Simulation summary

Calculations on Mg2VO3 (P-3m1) with r2SCAN+U yield a density of 4.28 g/cm³ and an energy above competing phases of -1 meV/atom. With r2SCAN+rVV10, we obtain for KTlS (P21/m) a density of 4.97 g/cm³, an energy above competing phases of -28 meV/atom and a cohesive energy of 3.00 eV/atom. Calculations on Y4Ni3Sn4 (R3) with r²SCAN yield a density of 6.72 g/cm³, an energy above competing phases of 249 meV/atom, a cohesive energy of 4.44 eV/atom and a states at Fermi level of 0.56 per eV per atom. With r2SCAN+U, we obtain for BiCo3O8 (P4_1) a density of 6.10 g/cm³ and an energy above competing phases of 189 meV/atom. With r2SCAN+U, we obtain for Na2CuP2O7 (C2/c) a density of 3.09 g/cm³ and an energy above competing phases of -13 meV/atom. With r2SCAN+rVV10, we obtain for lizardite (Mg3Si2O5(OH)4) (P31m) a density of 2.62 g/cm³, an energy above competing phases of -6 meV/atom and a cohesive energy of 5.24 eV/atom. Measurements on it find a density of 2.55 g/cm³ (lizardite). With r²SCAN, we obtain for Ba3Ca2Si2N6 (C2/c) a density of 4.69 g/cm³, an energy above competing phases of -35 meV/atom and a cohesive energy of 4.95 eV/atom. Calculations on Fe5GeB2 (I4/mcm) with r²SCAN yield a density of 7.55 g/cm³, an energy above competing phases of 37 meV/atom, a cohesive energy of 5.11 eV/atom and a states at Fermi level of 0.47 per eV per atom. Calculations on ScNi5 (P6/mmm) with r²SCAN yield a density of 7.50 g/cm³, an energy above competing phases of 14 meV/atom, a cohesive energy of 4.81 eV/atom and a states at Fermi level of 0.71 per eV per atom. Calculations on ordered Hf0.5Ti0.5C (R-3m) with r²SCAN yield a density of 9.16 g/cm³, an energy above competing phases of 47 meV/atom, a cohesive energy of 7.57 eV/atom and a states at Fermi level of 0.13 per eV per atom. Calculations on Ag2InBSe4 (I-4) with r2SCAN+rVV10 yield a density of 5.90 g/cm³, an energy above competing phases of 29 meV/atom and a cohesive energy of 3.57 eV/atom. With r²SCAN, we obtain for Ta2N (P-3m1) a density of 15.60 g/cm³, an energy above competing phases of 121 meV/atom, a cohesive energy of 7.77 eV/atom and a states at Fermi level of 0.38 per eV per atom. In experiments on Ta2N (P63/mmc), the cohesive energy is 7.98 eV per atom (atomization enthalpy at 298 K, thermochemical cycle). In experiments on Ta2N (hexagonal), the density is 15.8 g/cm³. Calculations on LaPt2Si2 (P4/nmm) with r²SCAN yield a density of 10.63 g/cm³, an energy above competing phases of -83 meV/atom, a cohesive energy of 6.11 eV/atom and a states at Fermi level of 0.49 per eV per atom. Calculations on Cu2GaAlTe4 (I-4) with r²SCAN yield a density of 5.57 g/cm³, an energy above competing phases of 1 meV/atom and a cohesive energy of 3.30 eV/atom. Calculations on BaAl2C2 (P-3m1) with r²SCAN yield a density of 4.68 g/cm³, an energy above competing phases of 141 meV/atom, a cohesive energy of 4.97 eV/atom and a states at Fermi level of 0.09 per eV per atom. Calculations on ordered TiGe0.25Si1.75 (I2_12_12_1) with r²SCAN yield a density of 4.49 g/cm³, an energy above competing phases of 45 meV/atom, a cohesive energy of 5.11 eV/atom and a states at Fermi level of 0.36 per eV per atom.